Computed values

* ZnInGaO4 (R3m), Na_Ga defect: r2SCAN with HSE06 band edges + a polaron self-interaction correction (remark: the host's gap may be too narrow; the carriers probably lie mostly on the host's atoms) trap level Et − Ev (-2/-1) 1.64 eV, trap depth Ec − Et (-2/-1) 1.39 eV
* ZrO2 (P42/nmc), Pt on Zr's site: G0W0 from r2SCAN + r2SCAN relaxation energies (remark: spin-orbit coupling matters here, and is left out; less sure for a partly filled d or f shell; the host's gap may be too narrow; not converged with the cell's size; not checked against measurements) trap level Et − Ev (0/+1) 1.49 eV, trap level Et − Ev (-2/0) 3.07 eV, trap level Et − Ev (-4/-2) 4.22 eV
* vanadium atom replacing one tungsten atom in a freestanding 2H-phase WS2 monolayer biaxially stretched by 2%: dielectric-dependent range-separated hybrid r2SCAN (remark: such values missed their lab check) trap level Et − Ev (0/+1) -0.01 eV, trap depth Ec − Et (0/+1) 2.43 eV, absolute (+1/0) transition level (vacuum level = 0) -6.33 eV, trap level Et − Ev (-1/0) 1.02 eV, trap depth Ec − Et (-1/0) 1.40 eV, absolute (0/-1) transition level (vacuum level = 0) -5.30 eV
* cubic perovskite SrTiO3, Ru_Sr defect: hybrid DFT (HSE06) (remark: less sure for a partly filled d or f shell; the host's gap is unsure) trap level Et − Ev (+2/+4) 0.83 eV, trap depth Ec − Et (+2/+4) 2.50 eV, trap level Et − Ev (+1/+2) 1.78 eV, trap depth Ec − Et (+1/+2) 1.55 eV, trap level Et − Ev (0/+1) 2.37 eV, trap depth Ec − Et (0/+1) 0.96 eV
* 4H-SiC (P63mc), Fe on C's site, on the 2a site with 4 Si neighbours at a mean 1.89 Å: DD-RSH-CAM (remark: less sure for a partly filled d or f shell; this method missed its lab check) trap level Et − Ev (+2/+3) 0.97 eV, trap depth Ec − Et (+2/+3) 2.36 eV, trap level Et − Ev (+1/+2) 1.58 eV, trap depth Ec − Et (+1/+2) 1.76 eV, trap level Et − Ev (0/+1) 2.57 eV, trap depth Ec − Et (0/+1) 0.77 eV
* α-quartz SiO2 (P3_221), V_O defect, M_tot = 0 μ_B at q = 0, M_tot = 1 μ_B at q = -1: DFT (r2SCAN) (remark: the same atoms are lower as another defect; one charge would lose its carrier to a band; this method missed its lab check) trap level Et − Ev (-1/0) 6.78 eV, trap depth Ec − Et (-1/0) -0.17 eV
* excess Mo atom in non-crystalline Nb2O5, energetically preferred site of each cell, arithmetic mean over cells: r2SCAN+rVV10 on r2SCAN geometries (remark: not checked against measurements; a learned potential made the glass) trap level Et − Ev (+5/+6) 1.86 eV, trap level Et − Ev (+1/+5) 2.60 eV, trap level Et − Ev (0/+1) 2.89 eV
* m-HfO2, Se_O defect, Wyckoff position 4e, coordinated by 3 Hf and 1 O at an average distance of 2.19 Å: r2SCAN with HSE06 band edges (remark: a charge may not be stable; the host's gap may be too narrow; the carriers probably lie mostly on the host's atoms) trap level Et − Ev (-2/0) 5.53 eV, trap depth Ec − Et (-2/0) 0.16 eV
* beta-Si3N4, Ir_i defect, M_tot = 0 μ_B at q = -1, M_tot = 1 μ_B at q = -2: DFT (r2SCAN) (remark: one charge is never the lowest (negative U); this method missed its lab check) trap level Et − Ev (-2/-1) 4.17 eV, trap depth Ec − Et (-2/-1) 0.82 eV
* ZB GaAs, Ir_i defect, M_tot = 1 μ_B at q = 0, M_tot = 0 μ_B at q = -1: HISS (remark: this method missed its lab check) trap level Et − Ev (-1/0) 1.31 eV, trap depth Ec − Et (-1/0) 0.41 eV
* CuAu-ordered GaAlAs2 (P-4m2), interstitial P, an ordered alloy: DD-RSH-CAM (remark: a lower state may be missing; this method missed its lab check) trap level Et − Ev (-1/+1) 0.92 eV, trap depth Ec − Et (-1/+1) 1.12 eV
* N on O's site in amorphous In-Ga-Zn oxide (In:Ga:Zn = 3:2:1), at an O site originally bonded to Ga at 1.86 Å, Ga at 1.95 Å, In at 2.15 Å: DFT (r2SCAN) (remark: a learned potential made the glass; not checked against measurements, and a related check on crystals missed; one site in one model) trap level Et − Ev (-1/+1) 0.98 eV
* free-standing GaS monolayer with Bi at the Ga site: dielectric-dependent range-separated hybrid r2SCAN (remark: such values missed their lab check) trap level Et − Ev (-1/0) 3.39 eV, trap depth Ec − Et (-1/0) 0.91 eV, absolute (0/-1) transition level (vacuum level = 0) -3.95 eV, trap level Et − Ev (-2/-1) 4.10 eV, trap depth Ec − Et (-2/-1) 0.19 eV, absolute (-1/-2) transition level (vacuum level = 0) -3.24 eV
* Ir on W's site in free-standing monolayer 2H-WSe2: r2SCAN+rVV10 (remark: such values missed their lab check) trap level Et − Ev (+1/+2) -0.44 eV, trap depth Ec − Et (+1/+2) 2.14 eV, absolute (+2/+1) transition level (vacuum level = 0) -5.78 eV, trap level Et − Ev (0/+1) 0.58 eV, trap depth Ec − Et (0/+1) 1.12 eV, absolute (+1/0) transition level (vacuum level = 0) -4.76 eV
* alpha-Ga2O3 (R-3c), Ag_Ga defect: DD-RSH-CAM (remark: less sure for a partly filled d or f shell; the host's gap may be too wide) trap level Et − Ev (-2/-1) 3.84 eV, trap depth Ec − Et (-2/-1) 2.06 eV
* interstitial N inside the layer in free-standing monolayer WSi2N4: r2SCAN+rVV10 (remark: the same atoms are lower as another defect; an unsure charge correction; such values missed their lab check) trap level Et − Ev (-2/-1) 2.72 eV, trap depth Ec − Et (-2/-1) -0.47 eV, absolute (-1/-2) transition level (vacuum level = 0) -2.50 eV
* one extra Al atom in a BPSG network with three B and two P to every 14 Si, energetically preferred site of each cell, arithmetic mean over cells: DD-PBE0 on r2SCAN geometries (remark: not checked against measurements; the glass is a bond-switching model) trap level Et − Ev (+1/+3) 3.34 eV, trap level Et − Ev (0/+1) 6.41 eV
* substitutional vanadium at the Hf site in free-standing monolayer 1T-HfSe2: r2SCAN+rVV10+SOC (remark: a shallow level, mostly set by the cell's size; depends on the cell's size; such values missed their lab check) trap level Et − Ev (-1/0) 0.17 eV, trap depth Ec − Et (-1/0) 0.61 eV, absolute (0/-1) transition level (vacuum level = 0) -5.54 eV
* diamond cubic Si (Fd-3m), interstitial Mo, net spin 1 μB at charge +1 and 0 μB at charge 0: HISS (remark: this method missed its lab check) trap level Et − Ev (0/+1) 0.52 eV, trap depth Ec − Et (0/+1) 0.90 eV [measured: Si (Fd-3m): defect level above the valence band 0.28 eV (single crystal, for Mo, single donor, interstitial Mo, average of several groups' results), defect level above the valence band 0.28 eV (for Mo, donor, interstitial)]
* B-Ta2O5 (C2/c), Br_O defect, occupying 4e with 2 Ta neighbours at an average 1.91 Å: hybrid DFT (HSE06) (remark: the host's gap is unsure; this method missed its lab check) trap level Et − Ev (+1/+3) 1.05 eV, trap depth Ec − Et (+1/+3) 3.71 eV, trap level Et − Ev (0/+1) 4.56 eV, trap depth Ec − Et (0/+1) 0.20 eV
* In on Se's site in free-standing monolayer InSe: r2SCAN+rVV10 (remark: the same atoms are lower as another defect; such values missed their lab check) trap level Et − Ev (+1/+2) -0.29 eV, trap depth Ec − Et (+1/+2) 2.36 eV, absolute (+2/+1) transition level (vacuum level = 0) -6.56 eV, trap level Et − Ev (0/+1) 0.43 eV, trap depth Ec − Et (0/+1) 1.64 eV, absolute (+1/0) transition level (vacuum level = 0) -5.84 eV
* wurtzite GaN (P63mc), Pt on Ga's site, net spin 2 μB at charge +1 and 3 μB at charge 0: hybrid DFT (HSE06) trap level Et − Ev (0/+1) 1.01 eV, trap depth Ec − Et (0/+1) 2.20 eV
* h-BN (P6_3/mmc), As_B defect: DD-RSH-CAM trap level Et − Ev (-2/0) 6.08 eV, trap depth Ec − Et (-2/0) 0.65 eV
* Bi adatom on free-standing monolayer GaSe: r2SCAN+rVV10 (remark: such values missed their lab check) trap level Et − Ev (-1/0) 2.84 eV, trap depth Ec − Et (-1/0) -0.25 eV, absolute (0/-1) transition level (vacuum level = 0) -3.24 eV
* zinc-blende GaSb (F-43m), H on Sb's site: hybrid DFT (HSE06) (remark: an unsure finite-size correction; spin-orbit coupling matters here, and is left out) trap level Et − Ev (-2/0) 0.38 eV, trap depth Ec − Et (-2/0) 0.50 eV
* intralayer H interstitial in free-standing monolayer 2H-MoS2: rev-vdW-DF2 (remark: the same atoms are lower as another defect; such values missed their lab check) trap level Et − Ev (0/+1) 1.19 eV, trap depth Ec − Et (0/+1) 0.53 eV, absolute (+1/0) transition level (vacuum level = 0) -4.97 eV
* diamond-cubic Ge (Fd-3m), Ta_Ge defect, M_tot = 1 μ_B at q = 0, M_tot = 2 μ_B at q = -1: DD-r2SCAN trap level Et − Ev (-1/0) 0.24 eV, trap depth Ec − Et (-1/0) 0.46 eV
* rhombohedral YOF, Mo_i defect: hybrid DFT (HSE06) (remark: a lower state may be missing; less sure for a partly filled d or f shell; the host's gap may be too narrow; this method missed its lab check) trap level Et − Ev (+3/+4) 1.92 eV, trap depth Ec − Et (+3/+4) 4.71 eV, trap level Et − Ev (+2/+3) 2.25 eV, trap depth Ec − Et (+2/+3) 4.38 eV, trap level Et − Ev (+1/+2) 4.15 eV, trap depth Ec − Et (+1/+2) 2.48 eV
* single Te vacancy in a freestanding GaTe monolayer: dielectric-dependent range-separated hybrid r2SCAN (remark: such values missed their lab check) trap level Et − Ev (-1/0) 2.00 eV, trap depth Ec − Et (-1/0) 0.83 eV, absolute (0/-1) transition level (vacuum level = 0) -4.09 eV, trap level Et − Ev (-2/-1) 2.47 eV, trap depth Ec − Et (-2/-1) 0.37 eV, absolute (-1/-2) transition level (vacuum level = 0) -3.62 eV
* zinc-blende CdS, B_i defect: DD-RSH-CAM (remark: a lower state may be missing; this method missed its lab check) trap level Et − Ev (+1/+3) 1.96 eV, trap depth Ec − Et (+1/+3) 0.72 eV, trap level Et − Ev (0/+1) 2.61 eV, trap depth Ec − Et (0/+1) 0.07 eV
* zinc-blende InP, Na_In defect: r2SCAN+rVV10 with HSE06 band edges + a polaron self-interaction correction (remark: may be too deep) trap level Et − Ev (-2/-1) 0.74 eV, trap depth Ec − Et (-2/-1) 0.67 eV
* 2H-MoSe2, B_Mo defect: DD-RSH-CAM (remark: a charge may not be stable; a lower state may be missing; this method missed its lab check) trap level Et − Ev (-2/-1) 1.08 eV, trap depth Ec − Et (-2/-1) 0.30 eV